YTh2Se4 (C2/m) was studied in r2SCAN+rVV10, where its width of the photon-energy interval showing hyperbolic behaviour equals 0.30 eV, its metric chroma (C*) equals 13, its CIELAB L* equals 46, its a* equals 7, its colour coordinate b* equals -11 and its minimum plasma energy over polarizations equals 1.24 eV.

Within PBEsol with the coupling to phonons, CaRu2As2 (I4/mmm) is found to have an electronic heat capacity coefficient γel of 4.36 mJ/(mol K²).

Within r2SCAN, rhombohedral Al4C3 (R-3m) is found to have a magnetic moment per atom of 0.00 μB per atom.

Within r2SCAN, LaPd5Al2 (I4/mmm) is found to have a density of 9.11 g/cm³, an energy above the convex hull of competing phases of -7 meV/atom, an atomization energy per atom of 4.85 eV atom⁻¹ and a DOS at the Fermi level of 0.29 per eV per atom.

GaMoO4 (C2/m) was studied in r2SCAN+rVV10, where its formation energy from the elements equals -2.15 eV atom⁻¹.

Within r2SCAN, beta-HfNI is found to have an ε∞ of 6.22.

CaBeAsF (P4/nmm) was studied in r2SCAN, where its formation energy from the elements equals -2.08 eV atom⁻¹.

Ca2AgSi3 (Fmmm) was studied in r2SCAN, where its formation energy from the elements equals -0.52 eV atom⁻¹.